With rev-vdW-DF2, we obtain for the band of the symmetric N-H stretch of NH2 bonded to Hf and N (one mode per cell) at the reacting site after the step O-HfCl3* + N2H4 → O-HfCl2(NHNH2)* + HCl (earlier: HfCl4 binds at O-H and loses Cl as HCl) on α-cristobalite SiO2(101) with 4.9 single silanols per nm² (1.6 nm² cell) (remark: not checked against measurements; the product may have lower forms) an IIR per cell (E ⊥ surface) of 0.3 km/mol.
With r²SCAN+rVV10, we obtain for the band of the Si-H stretch of SiH bonded to three Si (3 modes per cell) at the reacting site after the step SiH2Cl2(g) → SiHCl2* + H* (at two neighbouring top atoms (bare Si and bare Si)) on otherwise H-covered Si(111) (1.2 nm² cell) (remark: not checked against measurements; this method's intensities are noisy on Si and Ge, and weak ones by twofold or more; the product may have lower forms) an IIR per cell (E ⊥ surface) of 24 km/mol.